First-principles data

Compound  Symmetry  Method  Calculated bandgap energy [eV]
SbVS4  C2/m, No. 12  HSE03  0.0
BaSrZn2Sn2  P-3m1  DFT-PBEsol  0.0